First-principles data

With r2SCAN+rVV10, we obtain for SiH2(NHtBu)2 adsorbed on bare α-quartz SiO2(0001), closed by siloxane bridges (coverage 0.70 per nm², intact) (remark: not checked against measurements) an adsorption energy (negative if bound) of -0.57 eV. Calculations on RuCpEt(CO)2 adsorbed on Si(100)-(2×1), with one H on each dimer atom (coverage 0.85 per nm², intact) with RPBE-D3//r2SCAN+rVV10 (remark: not checked against measurements) yield an adsorption energy (negative if bound) of -0.47 eV. With rev-vdW-DF2//r2SCAN+rVV10, we obtain for ZnEt2 adsorbed on hydroxylated monoclinic HfO2(-111), with 2.3 terminal OH, 2.3 bridging OH and 2.3 H2O per nm² (coverage 0.76 per nm², intact) (remark: not checked against measurements) an adsorption energy (negative if bound) of -0.63 eV. Calculations on the NO adsorption complex on OH-covered amorphous Al₂O₃, with 7.2 OH groups/nm² (coverage 0.90 per nm², intact) with HSE06-D3//r2SCAN+rVV10 (remark: not checked against measurements; one small patch, and a learned potential made the glass; the surface is metastable, as it has a lower form) yield an adsorption energy (negative if bound) of -0.30 eV. Calculations on Si₂Cl₆ on unpassivated, bare Mo(110) (coverage 0.89 per nm², intact) with r2SCAN+rVV10 (remark: this method missed its lab check; at best metastable, as a reacted form is lower in r2SCAN+rVV10) yield an adsorption energy (negative if bound) of -1.01 eV. Calculations on SiH3(NMe2) adsorbed on Ru(0001), with a quarter layer of O in hcp hollows (2×2) (coverage 0.99 per nm², intact) with r2SCAN+rVV10 (remark: not checked against measurements; at best metastable, as a reacted form is lower in r2SCAN+rVV10) yield an adsorption energy (negative if bound) of -1.30 eV.